At the scalar-relativistic MP2 level, a pair of neutral Mg and Te atoms in vacuum (lowest electronic state found, head-on collision, by centre-of-mass energy) (remark: not checked against measurements; the basis may hold a barely bound electron too tightly) shows a distance of closest approach at 3000 eV of 0.3571 Å.
At the scalar-relativistic r2SCAN level, a pair of neutral S and Hg atoms in vacuum (lowest electronic state found, head-on collision, by centre-of-mass energy) (remark: not checked against measurements) shows a distance of closest approach at 1 eV of 1.883 Å, a distance of closest approach at 3 eV of 1.765 Å, a distance of closest approach at 10 eV of 1.570 Å, a distance of closest approach at 30 eV of 1.344 Å, a distance of closest approach at 100 eV of 1.074 Å and a distance of closest approach at 300 eV of 0.842 Å.
At the scalar-relativistic Hartree-Fock level, a pair of neutral F and Zn atoms in vacuum (lowest electronic state found, head-on collision, by centre-of-mass energy) (remark: not checked against measurements) shows a distance of closest approach at 1000 eV of 0.403 Å and a distance of closest approach at 3000 eV of 0.2607 Å.
According to scalar-relativistic LDA, an isolated pair of neutral Ni and Pt atoms (lowest electronic state found, head-on collision, by centre-of-mass energy) (remark: not checked against measurements) has a distance of closest approach at 300 eV of 0.865 Å, a distance of closest approach at 1000 eV of 0.653 Å and a distance of closest approach at 3000 eV of 0.4796 Å.
According to scalar-relativistic LDA, a pair of neutral Pd and In atoms in vacuum (lowest electronic state found, head-on collision, by centre-of-mass energy) (remark: not checked against measurements) has a distance of closest approach at 1000 eV of 0.707 Å and a distance of closest approach at 3000 eV of 0.511 Å.
According to scalar-relativistic LDA, a pair of neutral Na and Rh atoms in vacuum (lowest electronic state found, head-on collision, by centre-of-mass energy) (remark: not checked against measurements) has a distance of closest approach at 1000 eV of 0.4938 Å and a distance of closest approach at 3000 eV of 0.326 Å.
At the scalar-relativistic Hartree-Fock level, a pair of neutral Ag and Tl atoms in vacuum (lowest electronic state found, head-on collision, by centre-of-mass energy) (remark: not checked against measurements) shows a distance of closest approach at 300 eV of 1.019 Å, a distance of closest approach at 1000 eV of 0.761 Å and a distance of closest approach at 3000 eV of 0.559 Å.
At the scalar-relativistic PBE0 level, a single gas-phase pair of neutral Hg atoms (lowest electronic state found, head-on collision, by centre-of-mass energy) (remark: not checked against measurements) shows a distance of closest approach at 1 eV of 2.436 Å, a distance of closest approach at 3 eV of 2.179 Å, a distance of closest approach at 10 eV of 1.892 Å, a distance of closest approach at 30 eV of 1.627 Å, a distance of closest approach at 100 eV of 1.329 Å and a distance of closest approach at 300 eV of 1.064 Å.
At the scalar-relativistic PBE0 level, a pair of neutral S and Rh atoms in vacuum (lowest electronic state found, head-on collision, by centre-of-mass energy) (remark: not checked against measurements) shows a distance of closest approach at 1 eV of 1.605 Å, a distance of closest approach at 3 eV of 1.545 Å, a distance of closest approach at 10 eV of 1.413 Å, a distance of closest approach at 30 eV of 1.229 Å, a distance of closest approach at 100 eV of 0.999 Å and a distance of closest approach at 300 eV of 0.786 Å.
At the scalar-relativistic ωB97M-V level, an isolated pair of neutral Cl and Mo atoms (lowest electronic state found, head-on collision, by centre-of-mass energy) (remark: not checked against measurements) shows a distance of closest approach at 1 eV of 1.739 Å, a distance of closest approach at 3 eV of 1.671 Å, a distance of closest approach at 10 eV of 1.515 Å, a distance of closest approach at 30 eV of 1.300 Å, a distance of closest approach at 100 eV of 1.031 Å and a distance of closest approach at 300 eV of 0.795 Å.
According to scalar-relativistic LDA, a pair of neutral B and Ge atoms in vacuum (lowest electronic state found, head-on collision, by centre-of-mass energy) (remark: not checked against measurements) has a distance of closest approach at 1000 eV of 0.338 Å and a distance of closest approach at 3000 eV of 0.2053 Å.
According to scalar-relativistic Hartree-Fock, a pair of neutral Ti and Se atoms in vacuum (lowest electronic state found, head-on collision, by centre-of-mass energy) (remark: not checked against measurements) has a distance of closest approach at 1000 eV of 0.541 Å and a distance of closest approach at 3000 eV of 0.3777 Å.
At the scalar-relativistic PBE0 level, a pair of neutral Pd and Cd atoms in vacuum (lowest electronic state found, head-on collision, by centre-of-mass energy) (remark: not checked against measurements) shows a distance of closest approach at 1000 eV of 0.705 Å and a distance of closest approach at 3000 eV of 0.508 Å.
At the scalar-relativistic CCSD(T) level, an isolated pair of neutral Nb and Te atoms (lowest electronic state found, head-on collision, by centre-of-mass energy) (remark: not checked against measurements) shows a distance of closest approach at 1000 eV of 0.706 Å and a distance of closest approach at 3000 eV of 0.504 Å.
According to scalar-relativistic LDA, a pair of neutral As and Bi atoms in vacuum (lowest electronic state found, head-on collision, by centre-of-mass energy) (remark: not checked against measurements; lacks spin-orbit coupling, which matters here) has a distance of closest approach at 1 eV of 1.847 Å, a distance of closest approach at 3 eV of 1.787 Å, a distance of closest approach at 10 eV of 1.650 Å, a distance of closest approach at 30 eV of 1.450 Å and a distance of closest approach at 100 eV of 1.185 Å.
According to scalar-relativistic MP2, a pair of neutral H and Ca atoms in vacuum (lowest electronic state found, head-on collision, by centre-of-mass energy) (remark: not checked against measurements) has a distance of closest approach at 1 eV of 1.361 Å, a distance of closest approach at 3 eV of 1.218 Å, a distance of closest approach at 10 eV of 0.952 Å, a distance of closest approach at 30 eV of 0.679 Å, a distance of closest approach at 100 eV of 0.4449 Å and a distance of closest approach at 300 eV of 0.2725 Å.
According to scalar-relativistic CCSD(T), a pair of neutral Cr and Sr atoms in vacuum (lowest electronic state found, head-on collision, by centre-of-mass energy) (remark: not checked against measurements; less sure, as one determinant describes the pair poorly) has a distance of closest approach at 10 eV of 1.604 Å.
According to scalar-relativistic CCSD(T), a pair of neutral Na and Pd atoms in vacuum (lowest electronic state found, head-on collision, by centre-of-mass energy) (remark: not checked against measurements; less sure, as one determinant describes the pair poorly) has a distance of closest approach at 300 eV of 0.720 Å.
At the scalar-relativistic r2SCAN level, a pair of neutral Be and Rh atoms in vacuum (lowest electronic state found, head-on collision, by centre-of-mass energy) (remark: not checked against measurements) shows a distance of closest approach at 1 eV of 1.410 Å, a distance of closest approach at 3 eV of 1.335 Å, a distance of closest approach at 10 eV of 1.177 Å, a distance of closest approach at 30 eV of 0.978 Å, a distance of closest approach at 100 eV of 0.751 Å and a distance of closest approach at 300 eV of 0.544 Å.
According to scalar-relativistic ωB97M-V, a pair of neutral V and Te atoms in vacuum (lowest electronic state found, head-on collision, by centre-of-mass energy) (remark: not checked against measurements) has a distance of closest approach at 1000 eV of 0.613 Å and a distance of closest approach at 3000 eV of 0.4306 Å.
At the scalar-relativistic Hartree-Fock level, a pair of neutral Ru and Cd atoms in vacuum (lowest electronic state found, head-on collision, by centre-of-mass energy) (remark: not checked against measurements) shows a distance of closest approach at 1 eV of 2.387 Å, a distance of closest approach at 3 eV of 2.119 Å, a distance of closest approach at 10 eV of 1.817 Å, a distance of closest approach at 30 eV of 1.522 Å, a distance of closest approach at 100 eV of 1.200 Å and a distance of closest approach at 300 eV of 0.937 Å.
At the scalar-relativistic PBE0 level, a pair of neutral Sr and Y atoms in vacuum (lowest electronic state found, head-on collision, by centre-of-mass energy) (remark: not checked against measurements) shows a distance of closest approach at 1000 eV of 0.640 Å and a distance of closest approach at 3000 eV of 0.459 Å.
According to scalar-relativistic r2SCAN, a pair of neutral Ti and Cu atoms in vacuum (lowest electronic state found, head-on collision, by centre-of-mass energy) (remark: not checked against measurements) has a distance of closest approach at 1000 eV of 0.516 Å and a distance of closest approach at 3000 eV of 0.354 Å.
According to scalar-relativistic PBE0, an isolated pair of neutral Cu atoms (lowest electronic state found, head-on collision, by centre-of-mass energy) (remark: not checked against measurements) has a distance of closest approach at 1 eV of 1.694 Å, a distance of closest approach at 3 eV of 1.600 Å, a distance of closest approach at 10 eV of 1.425 Å, a distance of closest approach at 30 eV of 1.220 Å, a distance of closest approach at 100 eV of 0.975 Å and a distance of closest approach at 300 eV of 0.760 Å.